| compound | space group | system | method | remark | result |
|---|---|---|---|---|---|
| yttrium vanadium oxide YVO4 | Cmcm | chlorine atom occupying an oxygen lattice site (Cl_O), site 8f at 0 0.26 0.06 | r²SCAN with HSE06 band edges | further charges may be stable | zero-phonon energy for hole capture at a centre of charge 0 3.38 eV; E_rel (h⁺ capture at q = 0) 1.20 eV; mean phonon energy E_ph for capture of a hole by the 0 charge state 73 meV; Huang–Rhys factor (lower bound) for hole capture in the 0 charge state 16.4; classical hole capture barrier from the configuration coordinate diagram (initial charge 0) 0.98 eV; emission peak energy for radiative hole capture in charge state 0 2.17 eV |
| wurtzite ZnO | P63mc | Ga on Zn's site next to a vacancy of Zn | HSE | - | total magnetisation (charge state +1) 2 μ_B; total magnetisation (charge state 0) 1 μ_B; total magnetisation (charge state -1) 0 μ_B |
| Sr2GeN2 | P42/mbc | (100) surface, ending in Ge over N | r²SCAN | - | Δz of surface Ge (positive away from the slab center) 0.15 Å |
| hafnium aluminum nitride Hf5Al3N | P6_3/mcm | (0001) face, outermost layer N (out of Hf2N), subsurface Hf3Al3 | r²SCAN | - | vacuum work function 4.5 eV |
| Mg4TeSe3 | R3m | Tb on Mg's site, site 3a at 0 0 0.49 | r²SCAN+rVV10 with HSE06 band edges | further charges may be stable | number of unpaired non-4f electrons (q = +1) 0.00; number of unpaired non-4f electrons (q = 0) 1 |
| SrAg2NiF6 | P21/c | (10-1) surface, ending in F over F, F and Ag, from the bulk band edges | HSE | - | EA 3.1 eV |
| monoclinic HfO2 | P2_1/c | nitrogen atom occupying an oxygen lattice site adjacent to a tin atom occupying a hafnium lattice site (N_O–Sn_Hf) | HSE | some electrons of N_O–Sn_Hf(-3) may be the host's own | (3-/1-) charge transition level above the VBM 5.04 eV; (3-/1-) charge transition level below the CBM 0.64 eV |
| Ag2Al2Te3S | C2 | S vacancy | DD-RSH-CAM | - | (0/2+) charge transition level above the VBM 0.48 eV; (0/2+) charge transition level below the CBM 2.05 eV; acceptor ionization energy (1-/0) 1.79 eV; (1-/0) charge transition level below the CBM 0.74 eV; (2-/1-) charge transition level above the VBM 2.20 eV; (2-/1-) charge transition level below the CBM 0.34 eV |
| La4SnBi2 intermetallic | I-42d | (110) face, outermost layer Sn, subsurface La | r²SCAN+rVV10 | - | vacuum work function 3.7 eV |
| hexagonal antiperovskite Ba3SbN | P63/mmc | (10-10) surface, ending in Sb over Ba, from the bulk band edges | HSE | - | EA 1.9 eV |
| MoS2 | P63/mmc | He migration by the interstitial mechanism, bulk 2H, charge 0 | HSE | - | migration barrier in the (0 0 1) plane 0.81 eV |
| ordered Cd0.5Zn0.5Se | I-42d | (101) face, outermost layer a half-occupied layer of Se, subsurface Zn | r²SCAN+rVV10 | - | energy of occupied surface states above the valence band maximum 0.80 eV; tensile surface stress τ averaged over in-plane directions 0.2 N/m |
| C12H24INaO6 | R-3 | (11-20) surface, ending in half a plane of H6C2 over C | r²SCAN+rVV10 | - | energy of the lowest unoccupied surface state below the CBM 2.14 eV; tensile surface stress τ averaged over in-plane directions 0.1 N/m |
| LaZn2PN4 | I-42m | (101) surface, ending in half a plane of La over N | r²SCAN | - | surface energy σ 1.6 J/m^2 |
| erbium titanium silicide ErTiSi | P4/nmm | (101) face, outermost layer a half-occupied layer of Si, subsurface Ti | r²SCAN | 4f moments left out | magnetic moment within the atomic spheres of the uppermost Ti atoms 0.60 μ_B |
| MoSe0.75S1.25 | P6_3/mmc | random mixed crystal | r²SCAN+rVV10 | - | volume 19 A^3/atom |
| Cr2Ga0.5Ge0.5C | P6_3/mmc | random mixed crystal | r²SCAN | - | average magnitude of the local Cr spin moment (atomic spheres) 1.84 μ_B; average magnitude of the local Ga spin moment (atomic spheres) 0.08 μ_B; average magnitude of the local Ge spin moment (atomic spheres) 0.11 μ_B |
| rutile O2Ti | - | aluminum atom occupying a titanium lattice site adjacent to an oxygen vacancy (Al_Ti–V_O) | HSE | sensitive to the host's soft mode; shallow levels aren't counted | most positive stable net charge 2 e; lowest stable charge state 0 e |
| Pd3Bi | Pmma | (001) surface, ending in 2 Pd over Pd2Bi2 | r²SCAN | - | vacuum work function 4.6 eV |
| w-AlN | - | magnesium atom occupying an aluminum lattice site adjacent to an aluminum vacancy (Mg_Al–V_Al) | HSE | Mg_Al–v_Al can rearrange into a lower defect; v_Al can rearrange into a lower defect | association energy for Fermi energy at mid-gap (isolated defects minus complex) -0.69 eV; association energy for neutral pair from neutral constituents (isolated defects minus complex) 0.83 eV |
| chalcopyrite GaAs0.5P0.5 | - | (001) face, outermost layer a half-occupied layer of Ga, subsurface AsP, from the bulk band edges | HSE | - | EA 3.0 eV |
| Sr2Pt4Al3Sn intermetallic | P-4m2 | (100) face, outermost layer SrPt2Al2, subsurface SrPt2AlSn | r²SCAN | - | vacuum work function 3.9 eV |
| silver cadmium indium sulfide AgCd2InS4 | I-42m | tin atom occupying an indium lattice site (Sn_In), in the growth that favours it most | r²SCAN+rVV10 with HSE06 band edges | further charges may be stable | defect formation energy with E_F halfway between the VBM and CBM 0.26 eV |
| Ba(ClO3)2·H2O | C2/c | hydrogen vacancy (V_H) | HSE | - | (0/1+) charge transition level above the VBM 1.22 eV; donor ionization energy (0/1+) 5.88 eV; acceptor ionization energy (1-/0) 3.02 eV; (1-/0) charge transition level below the CBM 4.08 eV |
| Rh2O3(II)-type In2O3 | - | neutral oxygen vacancy (V_O), site 4c at 0 0.96 0.25, O-rich | r²SCAN | - | unrelaxed E_form 3.79 eV; net magnetic moment change Δμ 0.0 μ_B |
| 2H-S2W | - | oxygen atom occupying a sulfur lattice site adjacent to a tantalum atom occupying a tungsten lattice site (O_S–Ta_W) | r²SCAN | - | association energy for (O_S–Ta_W)^1- from O_S^0 + Ta_W^1- (isolated defects minus complex) 0.21 eV |
| strontium manganese tungsten oxide Sr3Mn2WO9 | P-3m1 | (10-10) face, outermost layer a half-occupied layer of O, subsurface SrMnO, 2 O and SrWO | r²SCAN | - | surface energy σ 1.2 J/m^2 |
| hafnium sulfide Hf5S8 | R-3m | (01-12) face, outermost layer Hf2S4, subsurface Hf3S4 | r²SCAN | - | vacuum work function 4.4 eV |
| zircon (O4SiZr) | - | lanthanum atom occupying a zirconium lattice site adjacent to a nitrogen atom occupying an oxygen lattice site (La_Zr–N_O) | HSE | shallow levels aren't counted | lowest stable charge state -2 e |
| stannite Cu2MnSe4Sn | I-42m | (103) face, outermost layer Cu, subsurface Se and Sn, from the bulk band edges | HSE | - | EA 4.7 eV |
| Sr2VO4Cl | Pbcm | (011) surface, ending in O over Cl | r²SCAN | - | Δz of surface O (positive away from the slab center) -0.02 Å |
| AsBi3S6 | Cmc2_1 | (130) face, outermost layer 2 S, subsurface Bi, from the bulk band edges | HSE | - | EA 3.7 eV |